Simulation summary

C₂₄H₂₂Cu₂I₂N₄ (P-1) by HSE06 => theoretical band gap 3.31 eV
Sr₂NpPuN₄ (P2/m) by r2SCAN => theoretical band gap 0.00 eV
monoclinic WO₂ by r²SCAN+U => theoretical band gap 0.80 eV
Ta₂Nb₃Ru (Cmmm) by r2SCAN => theoretical band gap 0.00 eV
Li₂Ni(PO₄)₂ (Cm) by r²SCAN+U => theoretical band gap 0.00 eV
Li₃TbHo₂Se₆ (C2/m) by HSE06 (remark: 4f levels left out) => theoretical band gap 2.36 eV
SrPu(BO₃)₂ (R-3) by r²SCAN+U => theoretical band gap 1.90 eV
ZnIn3Sn (P21/c) by r2SCAN => theoretical band gap 0.00 eV
Ag6AuF12 (P-1) by HSE06 => theoretical band gap 0.28 eV
Y₂PtCu₃Ga₄ (P-4m2) by r2SCAN => theoretical band gap 0.00 eV
Y₅Pt₂Sb (I4/mcm) by r2SCAN => theoretical band gap 0.00 eV
Ba₂ZrIrO₆ (Fm-3m) by HSE06 => theoretical band gap 0.00 eV
AgIn₆Ga₃ (P2₁/c) by r2SCAN => theoretical band gap 0.00 eV
Ca2LaMoO6 (P-1) by HSE06 => theoretical band gap 1.72 eV
LaAcO2Se (I4mm) by HSE06 => theoretical band gap 3.47 eV
Cs3ScPu2Se6 (C2/m) by HSE06 => theoretical band gap 1.98 eV